| formula | symmetry | system | functional | remark | result | experiment |
|---|---|---|---|---|---|---|
| ZrCd (100) | P4/nmm | 9.2 Å thick | PET-OMAD-S (machine-learned potential) | - | E_surf 1.50 J m⁻² | - |
| La2CoAg | P21/m | - | mBEEF | - | density of states within about 0.2 eV of the Fermi energy 0.694 states/eV per atom | - |
| ordered Cd0.2Hg0.8S0.8Te0.2 | I-4m2 | - | r2SCAN | - | unit cell dimension a 4.298 Å; c lattice constant 29.94 Å; mass density 7.031 g/cc; mean distance to the closest neighbouring atom 2.597 Å; mean bond length at the S site for 4-fold coordination 2.576 Å | - |
| Rb2Tl3AgO2S | Pmm2 | - | HSE06 | - | calculated band gap 0.75 eV | - |
| ZrTe5 | Cmcm | Pd replacing Zr, 25% Pd substitution | HSE06 | - | calculated HOMO-LUMO gap 0.000 eV | - |
| BaOsRhP2 | I-4m2 | - | HSE06 | - | average volume per atom 19.8 Å³ per atom | - |
| Al2O3 (100) | Cmc21 | 19.4 Å thick | r2SCAN | - | electron affinity (EA) 6.59 eV | Al2O3 (phase not stated): electron affinity 1.35 eV |
| CsKSeF6 | P312 | neutral Li interstitial, 27-atom cell, from the pure elements | r2SCAN+D3(BJ) | doubtful: it includes the strain energy of another functional's geometry | defect formation energy 0.73 eV | - |
| PdNiAuIn2 | P3m1 | - | r2SCAN | - | average volume per atom 18.2 Å³ per atom | - |
| alpha-USi2 (100) | - | 5.8 Å thick | HSE06 | - | calculated band gap 0.00 eV | - |
| HgAlGaSe2 | C2/m | - | AM05 | doubtful | m_e* 0.28 m_0 | - |
| Pb7Se3Te4 | P1 | neutral vacancy on the Te sublattice (site 1 of 4), 42-atom supercell | HSE06 | - | average outward relaxation of the first-neighbor shell around the defect -0.146 Å; maximum host-atom displacement 0.383 Å | - |
| LiMgBN2 | I-4m2 | neutral interstitial Mg, pure-element reservoirs, 45-atom supercell | r2SCAN | - | defect formation energy 2.74 eV | - |
| MgAg2GeS4 | I-4 | Se substituting for S, 1 in 16 | HSE06 | - | calculated width of the largest electronic gap close to E_F 2.384 eV; calculated HOMO-LUMO gap 2.384 eV | - |
| Mg2Pd3Sn2 (11-20) | R3m | 6.7 Å thick | PBEsol | - | workfunction 4.32 eV | - |
| La2CuZnSi2 | P-6m2 | neutral Si on the Cu site, pure-element reservoirs, 24-atom supercell | optB88-vdW | doubtful: it includes the strain energy of another functional's geometry | defect formation energy -0.91 eV | - |